{"compound": "BaZn2Sn", "space_group": "R-3m", "method": "r2SCAN meta-GGA", "remark": "doubtful", "Drude plasma energy ħω_p along the c axis [eV]": 3.754}
{"compound": "Zr2Mo3Al", "space_group": "R-3m", "system": "on the lattice of Zr2V3Al", "method": "r2SCAN meta-GGA", "remark": "doubtful", "Drude plasma energy ħω_p along the c axis [eV]": 3.794, "product of resistivity and electron mean free path along the c direction [10⁻¹⁶ Ω m²]": 18.34}
{"compound": "InAgAu₂", "space_group": "P4/mmm, no. 123", "method": "DFT (PBEsol)", "Drude plasma energy ħω_p along the c axis [eV]": 7.998, "⟨ρλ⟩ (orientational average) [10⁻¹⁶ Ω m²]": 9.669, "resistivity–mean free path product in the basal plane [10⁻¹⁶ Ω m²]": 9.658, "product of resistivity and electron mean free path along the c direction [10⁻¹⁶ Ω m²]": 9.689, "Hill-averaged Poisson ratio": 0.426, "longitudinal wave velocity of the polycrystalline aggregate [km s⁻¹]": 3.258}
{"compound": "CaRuNiGa2", "space_group": "I-4m2", "method": "DFT (PBEsol)", "remark": "doubtful", "Drude plasma energy ħω_p along the c axis [eV]": 1.044, "product of resistivity and electron mean free path along the c direction [10⁻¹⁶ Ω m²]": 138.0}
{"compound": "InZnTiNb", "space_group": "P4mm, no. 99", "system": "at the lattice parameters of HfTiZnIn", "method": "r2SCAN meta-GGA", "remark": "doubtful", "Drude plasma energy ħω_p along the c axis [eV]": 1.641}
{"compound": "W₃HfTa", "space_group": "I4mm, no. 107", "system": "at the lattice parameters of TaNbW₃", "method": "DFT (PBEsol)", "remark": "doubtful", "Drude plasma energy ħω_p along the c axis [eV]": 5.835}
{"compound": "LuAgSn", "space_group": "P63mc", "system": "on the lattice of ScAgSn", "method": "DFT (PBEsol)", "remark": "doubtful", "Drude plasma energy ħω_p along the c axis [eV]": 1.798}
{"compound": "ZnVSc₂N", "space_group": "P4/mmm, no. 123", "method": "DFT (PBEsol)", "Drude plasma energy ħω_p along the c axis [eV]": 3.570, "⟨ρλ⟩ (orientational average) [10⁻¹⁶ Ω m²]": 19.14, "resistivity–mean free path product in the basal plane [10⁻¹⁶ Ω m²]": 24.47, "product of resistivity and electron mean free path along the c direction [10⁻¹⁶ Ω m²]": 13.33, "Hill-averaged Poisson ratio": 0.220, "longitudinal wave velocity of the polycrystalline aggregate [km s⁻¹]": 7.182}
{"compound": "GaAg₂Ba", "space_group": "R-3m, no. 166", "method": "DFT (PBEsol)", "remark": "doubtful", "Drude plasma energy ħω_p along the c axis [eV]": 2.403}
{"compound": "AlAu₅", "space_group": "P4/mmm, no. 123", "system": "at the lattice parameters of Pt₅Al", "method": "DFT (PBEsol)", "remark": "doubtful", "Drude plasma energy ħω_p along the c axis [eV]": 7.196}
{"compound": "WAg2Cu", "space_group": "P4/mmm", "method": "r2SCAN meta-GGA", "Drude plasma energy ħω_p along the c axis [eV]": 4.355, "⟨ρλ⟩ (orientational average) [10⁻¹⁶ Ω m²]": 9.696, "resistivity–mean free path product in the basal plane [10⁻¹⁶ Ω m²]": 8.310, "product of resistivity and electron mean free path along the c direction [10⁻¹⁶ Ω m²]": 14.55}
{"compound": "Si₃C", "space_group": "P-4m2, no. 115", "system": "+1.6% equibiaxial strain in (001)", "method": "DFT (PBEsol)", "remark": "doubtful", "Drude plasma energy ħω_p along the c axis [eV]": 1.267}
{"compound": "Au₃Zr₂Al", "space_group": "P4/mmm, no. 123", "system": "at the lattice parameters of MgZr₂Au₃", "method": "DFT (PBEsol)", "remark": "doubtful", "Drude plasma energy ħω_p along the c axis [eV]": 4.871}
{"compound": "MoTi₂Cd", "space_group": "P4/mmm, no. 123", "method": "DFT (PBEsol)", "remark": "doubtful", "Drude plasma energy ħω_p along the c axis [eV]": 3.940}
{"compound": "ZnNiIrNb", "space_group": "I-4m2, no. 119", "method": "r2SCAN meta-GGA", "remark": "doubtful", "Drude plasma energy ħω_p along the c axis [eV]": 1.354}
{"compound": "Zn₂Cu₂ZrSr", "space_group": "P-3m1, no. 164", "system": "at the lattice parameters of SrZrPt₂Zn₂", "method": "r2SCAN meta-GGA", "remark": "doubtful", "Drude plasma energy ħω_p along the c axis [eV]": 1.853, "product of resistivity and electron mean free path along the c direction [10⁻¹⁶ Ω m²]": 52.67}